Computed values

formula, system, method, remark, result
gaseous Ge(OH)(iPr-amd), "name: (N,N'-diisopropylacetamidinato)(hydroxo)germanium", ωB97X-D3(BJ), -, Ge-O distance 1.811 Å; shortest Ge-N distance (center to ligand) 2.058 Å; longest Ge-N distance (center to ligand) 2.065 Å; N-Ge-N angle 63 degrees; N-Ge-O angle 98 degrees
fluorinated wurtzite ZnO(10-10) with 11.9 F per nm², "surface Zn atom (bonded to 2 O and F, and to F of the adsorbate; 2.7 Å below the adsorbate-free surface's top heavy atom) beside reacted F2 (split into 2 × F (on Zn)), θ = 0.75 nm⁻²", r2SCAN on r2SCAN+rVV10 geometries, "the surface is metastable, as it has a lower form; other products may be lower", "Bader charge of Zn (ground state) 1.37 e; Bader charge of Zn (with the core hole, counting its charge) 1.96 e"